Simulation summary

| crystal | system | theory | remark | result |
|---|---|---|---|---|
| low-density amorphous InGaZnO4 (5.53 g/cm³) | In atom (bonded to 6 O at 2.08 to 2.55 Å), non-defective cell, melt-quench realization 1 | DFT-r2SCAN | such values missed their lab check, which had only other elements; a learned potential made the glass | ¹¹⁵In quadrupolar coupling constant C_Q -222 MHz; quadrupolar asymmetry parameter η_Q 0.88 |
| amorphous indium gallium zinc oxide with an atomic ratio of In:Ga:Zn = 2:1:1 | In atom (with a share of the trapped electrons; neighbours O at 2.16, 2.17 and 2.38 Å; nearest metal Zn at 2.71 Å; 5.19 Å from the defect) at interstitial H (charge -1; as a hydroxyl; nearest metals In at 2.5 Å, In at 2.7 Å, Zn at 2.8 Å, Zn at 2.8 Å and In at 2.9 Å) | HSE06 on r²SCAN geometries | such values missed their lab check, which had only other elements; a learned potential made the glass; the structure isn't a minimum in HSE06; metals trap two of the electrons, and in HSE06 such forms are almost never as stable as charge +1; includes a lasting rearrangement of the glass | ¹¹⁵In quadrupolar coupling constant C_Q 406 MHz; quadrupolar asymmetry parameter η_Q 0.77 |
| amorphous In-Ga oxide (In:Ga = 1:1) | In atom (neighbours O at 2.12, 2.13, 2.15, 2.22 and 2.26 Å; H at 1.83 Å; nearest metal Ga at 3.06 Å; 1.83 Å from the defect) at interstitial H (charge -1; as H on metal; nearest metals In at 1.8 Å, Ga at 2.3 Å, Ga at 2.9 Å, In at 3.0 Å and Ga at 3.2 Å) | HSE06 on r²SCAN geometries | such values missed their lab check, which had only other elements; a learned potential made the glass; usually not the lowest form at this charge | ¹¹⁵In quadrupolar coupling constant C_Q -184 MHz; quadrupolar asymmetry parameter η_Q 0.41 |
| amorphous indium gallium zinc oxide with an atomic ratio of In:Ga:Zn = 2:1:2 | In atom (bonded to 6 O; to 5 O without the defect; 3.35 Å from the defect) at interstitial H (charge -1; as a hydroxyl; nearest metals Ga at 2.3 Å, In at 2.4 Å, In at 2.6 Å, Zn at 2.7 Å and In at 2.9 Å) | HSE06 on r²SCAN geometries | such values missed their lab check, which had only other elements; a learned potential made the glass; metals trap two of the electrons, and in HSE06 such forms are almost never as stable as charge +1 | ¹¹⁵In quadrupolar coupling constant C_Q -295 MHz |
| non-crystalline In2O3 | In atom (bonded to 5 O; 3.25 Å from the defect) at interstitial H (charge +1; as a hydroxyl; nearest metals In at 2.6 Å, In at 2.6 Å, In at 2.7 Å, In at 3.1 Å and In at 3.3 Å) | HSE06 on r²SCAN geometries | such values missed their lab check, which had only other elements; a learned potential made the glass | ¹¹⁵In quadrupolar coupling constant C_Q -124 MHz |
| amorphous In-Ga-Zn oxide (In:Ga:Zn = 4:1:1) | In atom (bonded to 5 O; to 6 O without the defect; 2.28 Å from the defect) at an O vacancy holding one H (charge +1; as H on metal; the missing O was bonded to 1 In and 2 Ga; nearest metals Ga at 1.8 Å, In at 2.3 Å, Ga at 2.7 Å, In at 3.6 Å and In at 3.6 Å) | LAK on r²SCAN geometries | such values missed their lab check, which had only other elements; a learned potential made the glass | ¹¹⁵In quadrupolar coupling constant C_Q 351 MHz |
| amorphous indium gallium zinc oxide with an atomic ratio of In:Ga:Zn = 10:1:1 | In atom (bonded to 6 O; 3.65 Å from the defect) at interstitial H (charge -1; as H on metal; nearest metals In at 1.8 Å, In at 2.1 Å, Ga at 2.9 Å, In at 3.6 Å and In at 3.7 Å) | LAK on r²SCAN geometries | such values missed their lab check, which had only other elements; a learned potential made the glass; usually not the lowest form at this charge; the sign means little, as η is near 1 | ¹¹⁵In quadrupolar coupling constant C_Q 71 MHz |
| amorphous indium gallium zinc oxide with an atomic ratio of In:Ga:Zn = 2:2:1 | In atom (bonded to 5 O and 1 H; to 5 O without the defect; 2.02 Å from the defect) at interstitial H (charge -1; as H on metal; nearest metals Ga at 1.8 Å, In at 2.0 Å, In at 2.7 Å, In at 3.0 Å and Ga at 3.0 Å) | DFT-r2SCAN | such values missed their lab check, which had only other elements; a learned potential made the glass; usually not the lowest form at this charge | ¹¹⁵In quadrupolar coupling constant C_Q 229 MHz; quadrupolar asymmetry parameter η_Q 0.81 |
| amorphous indium gallium zinc oxide with an atomic ratio of In:Ga:Zn = 3:1:2 | In atom (bonded to 5 O; 3.83 Å from the defect) at an O vacancy (charge 0; the missing O was bonded to 3 In and 1 Zn; nearest metals Zn at 1.5 Å, In at 2.0 Å, In at 2.4 Å, In at 2.7 Å and In at 3.4 Å) | LAK on r²SCAN geometries | such values missed their lab check, which had only other elements; a learned potential made the glass; includes a lasting rearrangement of the glass | ¹¹⁵In quadrupolar coupling constant C_Q -172 MHz |
| amorphous In-Zn-O with In:Zn = 5:1 | In atom (bonded to 5 O at 2.07 to 2.27 Å) (the higher in coupling of 2 such), non-defective cell, melt-quench realization 2 | HSE06 on r²SCAN geometries | such values missed their lab check, which had only other elements; a learned potential made the glass | ¹¹⁵In quadrupolar coupling constant C_Q 291 MHz |
| amorphous indium gallium zinc oxide with an atomic ratio of In:Ga:Zn = 5:1:6 | In atom (bonded to 5 O; to 6 O without the defect; 2.46 Å from the defect) at an O vacancy (charge +2; the missing O was bonded to 3 In and 1 Zn; nearest metals In at 2.4 Å, In at 2.5 Å, Zn at 2.7 Å, In at 2.9 Å and Zn at 3.1 Å) | HSE06 on r²SCAN geometries | such values missed their lab check, which had only other elements; a learned potential made the glass | ¹¹⁵In quadrupolar coupling constant C_Q -343 MHz |
| amorphous indium gallium zinc oxide with an atomic ratio of In:Ga:Zn = 3:2:1 | In atom (bonded to 6 O; 3.08 Å from the defect) at interstitial H (charge -1; as H on metal; nearest metals Ga at 1.8 Å, In at 2.0 Å, Zn at 2.4 Å, In at 2.5 Å and Ga at 2.8 Å) | LAK on r²SCAN geometries | such values missed their lab check, which had only other elements; a learned potential made the glass; usually not the lowest form at this charge; includes a lasting rearrangement of the glass | ¹¹⁵In quadrupolar coupling constant C_Q 171 MHz |
| amorphous indium gallium zinc oxide with an atomic ratio of In:Ga:Zn = 1:4:1 | In atom (bonded to 5 O; 3.08 Å from the defect) at an O vacancy holding one H (charge -1; as H on metal; the missing O was bonded to 3 Ga; nearest metals Ga at 1.5 Å, Ga at 1.6 Å, Ga at 2.1 Å, Ga at 2.7 Å and Ga at 3.4 Å) | HSE06 on r²SCAN geometries | such values missed their lab check, which had only other elements; a learned potential made the glass; metals trap two of the electrons, and in HSE06 such forms are almost never as stable as charge +1 | ¹¹⁵In quadrupolar coupling constant C_Q 311 MHz |
| amorphous In-Ga-O with In:Ga = 3:1 | In atom (bonded to 6 O at 2.07 to 2.35 Å), non-defective cell, melt-quench realization 1 | LAK on r²SCAN geometries | such values missed their lab check, which had only other elements; a learned potential made the glass | ¹¹⁵In quadrupolar coupling constant C_Q 233 MHz |
| amorphous In-Ga-Zn oxide (In:Ga:Zn = 1:3:2) | In atom (with a share of the trapped electrons; neighbours O at 2.20, 2.30 and 2.45 Å; nearest metal Ga at 3.03 Å; 2.65 Å from the defect) at interstitial H (charge -1; as a hydroxyl; nearest metals Zn at 2.4 Å, In at 2.7 Å, In at 2.8 Å, Ga at 2.8 Å and Ga at 3.0 Å) | DFT-r2SCAN | such values missed their lab check, which had only other elements; a learned potential made the glass; it may ionize in a larger cell; metals trap two of the electrons, and in HSE06 such forms are almost never as stable as charge +1 | ¹¹⁵In quadrupolar coupling constant C_Q -256 MHz; quadrupolar asymmetry parameter η_Q 0.80 |
| amorphous indium gallium zinc oxide with an atomic ratio of In:Ga:Zn = 1:1:2 | In atom (bonded to 5 O and 1 H; to 6 O without the defect; 2.02 Å from the defect) at an O vacancy holding one H (charge -1; as H on metal; the missing O was bonded to 2 In and 2 Zn; nearest metals In at 1.7 Å, Zn at 1.9 Å, Zn at 2.0 Å, Zn at 2.6 Å and Zn at 3.3 Å) | DFT-r2SCAN | such values missed their lab check, which had only other elements; a learned potential made the glass; it may ionize in a larger cell; metals trap two of the electrons, and in HSE06 such forms are almost never as stable as charge +1; includes a lasting rearrangement of the glass | ¹¹⁵In quadrupolar coupling constant C_Q 199 MHz; quadrupolar asymmetry parameter η_Q 0.79 |
| amorphous In-Zn oxide (In:Zn = 2:1) | In atom (bonded to 5 O; 3.92 Å from the defect) at interstitial H (charge -1; as H on metal; nearest metals In at 1.9 Å, In at 2.1 Å, In at 3.6 Å, In at 3.7 Å and In at 3.8 Å) | LAK on r²SCAN geometries | such values missed their lab check, which had only other elements; a learned potential made the glass; usually not the lowest form at this charge; the sign means little, as η is near 1 | ¹¹⁵In quadrupolar coupling constant C_Q 270 MHz |
| amorphous In-Ga-Zn oxide (In:Ga:Zn = 5:1:3) | In atom (neighbours O at 2.14, 2.20, 2.21, 2.29 and 2.34 Å; H at 1.81 Å; nearest metal Zn at 2.96 Å; 1.81 Å from the defect) at interstitial H (charge -1; as H on metal; nearest metals In at 1.8 Å, In at 2.3 Å, In at 2.4 Å, Zn at 2.7 Å and In at 3.4 Å) | LAK on r²SCAN geometries | such values missed their lab check, which had only other elements; a learned potential made the glass; usually not the lowest form at this charge; includes a lasting rearrangement of the glass; the sign means little, as η is near 1 | ¹¹⁵In quadrupolar coupling constant C_Q 205 MHz; quadrupolar asymmetry parameter η_Q 0.92 |
| amorphous indium gallium zinc oxide with an atomic ratio of In:Ga:Zn = 3:1:1 | In atom (bonded to 5 O and 1 H; to 6 O without the defect; 2.01 Å from the defect) at an O vacancy holding one H (charge -1; as H on metal; the missing O was bonded to 2 In and 2 Zn; nearest metals Zn at 2.0 Å, In at 2.3 Å, In at 2.4 Å, Ga at 2.5 Å and Zn at 2.6 Å) | DFT-r2SCAN | such values missed their lab check, which had only other elements; a learned potential made the glass; it may ionize in a larger cell; metals trap two of the electrons, and in HSE06 such forms are almost never as stable as charge +1 | ¹¹⁵In quadrupolar coupling constant C_Q 162 MHz; quadrupolar asymmetry parameter η_Q 0.84 |